compound; space group; functional; result
Zr₄Rh₃Au; No. 44; r²SCAN; "interband ε_2 at 0.5 eV 84; interband ε_2 at 0.75 eV 47; interband ε_2 at 1 eV 31; interband ε_2 at 1.25 eV 27; interband ε_2 at 1.5 eV 24; interband ε_2 at 2 eV 21"
Sr₃Pt₂Au₂Ge₄; No. 71; r²SCAN; "interband ε_2 at 3 eV 7.3; interband ε_2 at 5 eV 7.4"